{"compound": "CaB12Sn", "space_group": "Fm-3m, No. 225", "system": "Al incorporated on the B sublattice, 1 out of 48", "method": "rev-vdW-DF2", "remark": "doubtful: it includes the strain energy of another functional's geometry", "substitution energy [eV]": 3.2}
{"compound": "MoCr4Pt", "space_group": "F-43m, No. 216", "system": "neutral H interstitial defect, 24-site supercell, all Δμ = 0 relative to the elemental phases", "method": "HSE06", "remark": "doubtful: it includes the strain energy of another functional's geometry", "defect formation energy [eV]": 0.1}
{"compound": "Ba2H3I", "space_group": "P-3m1, No. 164", "system": "neutral F interstitial defect, 24 atoms/cell", "method": "LDA", "net spin moment of the cell [μB]": 0.990, "largest spin moment on one atom [μB]": 0.366}
{"compound": "La2NiCuGe2", "space_group": "P-6m2", "system": "(11-20) surface, 6.2 Å film", "method": "LDA", "remark": "doubtful: it includes the strain energy of another functional's geometry", "surface energy [J/m²]": 1.5}
{"compound": "FeW3B4", "space_group": "Pc, No. 7", "method": "GGA-PBEsol", "volume [Å³ per atom]": 10}
{"compound": "TaIr5", "space_group": "Cmmm", "method": "MACE-MPA-0 (machine-learned potential)", "energy of formation [eV per atom]": -0.4}
{"compound": "SnInS2Br", "space_group": "P21/m, No. 11", "method": "r2SCAN+rVV10", "volume [Å³ per atom]": 28}
{"compound": "(110) MgAu2Bi surface", "space_group": "P4/mmm, No. 123", "system": "7.3-Å-thick slab", "method": "GGA-PBEsol", "density of states within about 0.2 eV of the Fermi level [states/eV per atom]": 0.386}
{"compound": "La4RuZn2", "space_group": "C2/m, No. 12", "method": "r²SCAN", "lattice constant a [Å]": 11.65, "lattice constant b [Å]": 5.277, "lattice constant c [Å]": 7.876}
{"compound": "(10-10) SrAu2AgZn2 surface", "space_group": "P-3m1, No. 164", "system": "7.7-Å-thick slab", "method": "PET-MAD-S 1.6 (machine-learned potential)", "surface energy [J/m²]": 1.0}
{"compound": "In3B2PAs4", "space_group": "Imm2", "system": "(100) surface, 5.7 Å film", "method": "GGA-PBEsol", "surface energy [J/m²]": 0.6}
{"compound": "ordered Zr0.25Ti0.75O2", "space_group": "Cm, No. 8", "method": "r²SCAN", "energy of formation [eV per atom]": -3.4}
{"compound": "Cu2ZnSnS4", "space_group": "I-4, No. 82", "system": "Ag incorporated on the Zn sublattice, 1 out of 4", "method": "HSE06", "remark": "doubtful: it includes the strain energy of another functional's geometry", "substitution energy [eV]": 2.2}
{"compound": "(11-20) CsInBiH surface", "space_group": "P3m1, No. 156", "system": "4.8-Å-thick slab", "method": "GGA-PBEsol", "electron affinity [eV]": 2.7}
{"compound": "cubic Laves phase TiCr2", "system": "Hf incorporated on the Cr sublattice, 1 out of 16", "method": "HSE06", "density of states within about 0.4 eV of the Fermi level [states/eV per atom]": 0.490}
{"compound": "Hf6HgBiPb", "space_group": "P-6, No. 174", "method": "HSE06", "computed band gap [eV]": 0.0}
{"compound": "Fe2PtNi9", "space_group": "Cmmm, No. 65", "method": "GGA-PBEsol", "net moment [μB per atom]": 0.9}
{"compound": "(110) ZrTi2Fe3 surface", "space_group": "P4/mmm, No. 123", "system": "8.4-Å-thick slab", "method": "SevenNet-l3i5 (machine-learned potential)", "surface energy [J/m²]": 1.6}
{"compound": "Mn3CdGe2", "space_group": "P6/mmm", "method": "PBEsol+SOC", "density of states within about 0.4 eV of the Fermi level [states/eV per atom]": 0.652, "largest spin moment on one atom [μB]": 2.627, "largest orbital moment on one atom, in size [μB]": 0.015}
{"compound": "Cu2Sn", "space_group": "P4/nmm, No. 129", "system": "In incorporated on the Sn sublattice, 1 out of 8", "method": "r²SCAN", "density of states within about 0.4 eV of the Fermi level [states/eV per atom]": 0.306}
{"compound": "(100) Ti2CoIn surface", "space_group": "C2/m, No. 12", "system": "12.3-Å-thick slab", "method": "GGA-PBEsol", "density of states within about 0.2 eV of the Fermi level [states/eV per atom]": 0.926}
{"compound": "(110) NiNbO4 surface", "space_group": "I41md, No. 109", "system": "9.3-Å-thick slab", "method": "GGA-PBEsol", "largest spin moment on one atom [μB]": 0.773}
{"compound": "GaB4P5", "space_group": "Imm2", "system": "Ge substituting for B (site 1 of 2), 1 in 12", "method": "GGA-PBEsol", "substitution energy [eV]": 1.9}
{"compound": "(001) LaCuO3 surface", "space_group": "P21/c, No. 14", "system": "12.5-Å-thick slab", "method": "HSE06", "computed band gap [eV]": 2.7}